Computed values

## ferroelectric orthorhombic hafnium dioxide, silicon–titanium defect pair (Si_Hf–Ti_Hf), charge -3, spin 3/2, about C1 symmetry, nucleus: O with 3 Hf at 2.07 to 2.18 Å, 4.56 Å from the atom with the most spin
hybrid DFT (HSE06) results
remark: a state with opposed spins is lower; the ground state is unsure; the electron may be partly the host's own
net p spin on the atom (in its PAW sphere): 0.013 electrons

## ordered Hf0.5Zr0.5O2 (#7), hafnium-site chromium (Cr_Hf), polar orthorhombic phase, Hf and Zr in alternate (001) planes, charge +1, spin 1/2, about C1 symmetry, nucleus: O with 1 Cr at 1.83 Å, 1 Hf at 2.09 Å and 1 Zr at 2.24 Å, 1.83 Å from the atom with the most spin
hybrid DFT (HSE06) results
remark: may be spin-contaminated
net p spin on the atom (in its PAW sphere): -0.010 electrons

## corundum (aluminium oxide), hafnium–vacancy defect pair (Hf_Al–V_O), charge -1, spin 1, about C1 symmetry, nucleus: O with 4 Al at 1.82 to 1.97 Å, 3.15 Å from the atom with the most spin
hybrid DFT (HSE06) results
remark: the ground state is unsure
net p spin on the atom (in its PAW sphere): 0.026 electrons

## beta-gallia (#12), chlorine–magnesium defect pair (Cl_O–Mg_Ga), charge +1, spin 1/2, on the O site with 3 Ga at a mean 1.91 Å and the Ga site with 6 O at a mean 2.00 Å, about C1 symmetry, nucleus: O with 3 Ga at 1.84 to 1.95 Å, 3.08 Å from the atom with the most spin
hybrid DFT (HSE06) results
net p spin on the atom (in its PAW sphere): 0.017 electrons

## baddeleyite (zirconium oxide), hafnium–niobium defect pair (Hf_Zr–Nb_Zr), charge -1, spin 1, about C1 symmetry, nucleus: O with 2 Zr at 2.01 to 2.09 Å and 1 Nb at 2.14 Å, 2.14 Å from the atom with the most spin
hybrid DFT (HSE06) results
net p spin on the atom (in its PAW sphere): 0.008 electrons

## zinc-blende boron nitride, Cu on the B site, charge +1, spin 3/2, about Td symmetry, nucleus: N with 4 B at 1.55 to 1.57 Å, 3.97 Å from the atom with the most spin, mean of 12 alike
hybrid DFT (HSE06) results
net p spin on the atom (in its PAW sphere): 0.029 electrons

## AlN (aluminium nitride), hafnium–zinc defect pair (Hf_Al–Zn_Al), charge +1, spin 1/2, about Cs symmetry, nucleus: N with 4 Al at 1.89 to 1.90 Å, 2.92 Å from the atom with the most spin
hybrid DFT (HSE06) results
net p spin on the atom (in its PAW sphere): 0.036 electrons

## GaN (gallium(III) nitride), gallium-site platinum (Pt_Ga), charge +2, spin 1/2, about Cs symmetry, nucleus: N with 4 Ga at 1.92 to 1.96 Å, 4.91 Å from the atom with the most spin, mean of 2 alike
hybrid DFT (HSE06) results
net p spin on the atom (in its PAW sphere): 0.018 electrons